Computed values

| Crystal | Space group | Case | Method | Remark | Result |
|---|---|---|---|---|---|
| substrate-free HfO₂ film 6 cation layers thick, cut parallel to the (101) plane of the tetragonal P42/nmc crystal | - | orientation given for a 3.6 × 3.6 × 5.2 Å bulk cell, uncapped, scandium doping in the second cation plane, 2 Sc in place of Hf with 1 oxygen vacancy per 45 Å² cell | r2SCAN+rVV10 | not checked against measurements; the doped film is only metastable | solution energy (taking up bixbyite Sc2O3 and giving off monoclinic HfO2) -0.131 eV per Sc; change in the vacuum level difference across the slab relative to the undoped slab (surface closer to the dopants minus surface farther away) -0.92 eV |
| amorphous SiO2 with 4.1 OH per nm² | - | band of the Si-O stretch of OH bonded to Si (mixed with the motion of the slab's own bonds; bend of OH bonded to Si; 6 modes per cell) at the reacting site before the step O-H* + O-MoCl4* → (O)2MoCl3* + HCl (earlier: MoCl5 binds at O-H and loses Cl as HCl), 1.5 nm² cell | PBEsol | not checked against measurements; one small patch, and a learned potential made the glass | infrared intensity per cell for polarization perpendicular to the surface 490 km/mol |
| diamond-cubic Ge | Fd-3m | P on Ge's site, at the measured lattice, charge +1, Td symmetry, local vibrational mode: the only one, 3-fold degenerate | RPBE | - | harmonic frequency calculated in the 64-atom host supercell with one k-point 337 cm-1 |
| the aqueous cleavage of the Si-O bond of Si(CH3)(OH)2-OH (a cluster model of a low-k organosilicate) by H3PO4 | - | 3 further explicit waters, etchant at 1 mol/L, associative path | r2SCAN-D4/SMD//B3LYP-D4 | this method missed its lab check; the change with temperature is unreliable | log10 of the per-bond transition state theory rate in s⁻¹ at 80 °C in 1 M etchant 1.5; log10 of the per-bond transition state theory rate in s⁻¹ at 160 °C in 1 M etchant 1.6 |
| bond cleavage in isolated W(CO)(N₂)⁻ giving W(N₂)⁻ + CO | - | - | ωB97M-V//ωB97X-D3(BJ) | not checked against measurements; spin-contaminated; a ground state's spin is unsure | dissociation energy (T = 0 K) 1.67 eV |
| gas-phase oxidative addition Ru(chd)(CO)2 + Si2H6 → Ru(SiH3)2(chd)(CO)2 | - | chd: 1,3-cyclohexadiene | ωB97X-D3(BJ) | the path may end in a higher isomer of the product | length of the broken Si–Si bond at the product geometry 4.69 Å; Mayer bond order of the broken Si–Si bond in the product 0.00; Ru-Si distance (shorter new bond in the product) 2.42 Å; Ru-Si Mayer bond order (shorter new bond in the product) 0.78; Ru-Si distance (longer new bond in the product) 2.43 Å; Ru-Si Mayer bond order (longer new bond in the product) 0.75 |
| aqueous cleavage of the Si-H bond of SiH(SiH3)2-H (a cluster model of silicon) by water (helped by ethylenediamine) | - | associative pathway, 3 additional explicit waters, etchant concentration 1 mol/L | ωB97M-V/SMD//B3LYP-D4 | this method missed its lab check | ΔG‡ at 25 °C (maximum rise in G from the reactants or any prior minimum) 85.2 kJ/mol; log10 of the per-bond transition state theory rate in s⁻¹ at 25 °C in 1 M etchant -2.1; Eyring log(k2/M⁻¹ s⁻¹) per bond at 25 °C and infinite dilution -2.1 |
| periclase (MgO) | - | vacancy–hydrogen defect pair (V_Mg–Hᵢ), most stable geometry for each charge state | HSEsol | not checked against measurements | trace of the relaxation volume tensor for q = -1, EF at the VBM 2.3 Å3; ΔV_rel (q = -1, EF = EC) -7.9 Å3; (dE_f/dε_∥)_min over orientations, (001) biaxial strain, tension positive, q = -1, EF = E_VBM -72 meV/%; max. slope of formation energy vs. (001) biaxial tensile strain across orientational variants of the defect, q = -1, EF = VBM -15 meV/%; strain derivative of the defect formation energy for uniaxial stress along [110] (tensile strain positive), charge state -1, EF at the VBM, minimum over defect orientations -34 meV/%; max. dE_f/dε over orientations (uniaxial stress ∥ [110], tensile ε > 0, q = -1, EF = E_VBM) -7 meV/% |